DFT results

1. bare SrO-terminated tetragonal SrTiO3(001), etch step CH2F2(g) → CH2F (on 1 O and 1 Sr) + F (on 2 Sr) (CH2F2 breaking its C-F bond), lateral cell area of 1.21 nm²: r²SCAN+rVV10 transition-state Bader charge of the reacting Sr atom 1.63 e, transition-state Bader charge of the reacting O atom -1.23 e, transition-state Bader charge of the reacting C atom 0.87 e, transition-state Bader charge of the reacting F atom -0.64 e